G0W0@r2SCAN predicts that CaAl2Se4 [#97] has a calculated G₀W₀ quasiparticle gap to which the spectrum is aligned of 4.53 eV and a one-shot GW band gap of 4.53 eV.

r2SCAN meta-GGA predicts that KBeSb [#129] has an average electron effective mass of 0.33 m_0.

rev-vdW-DF2 gives PbBrCl [#156] a net magnetization of 0.0 μB per atom.

HSE06 hybrid DFT gives Li2CeBr2Cl4 [C2/m] a calculated bandgap energy of 2.3 eV.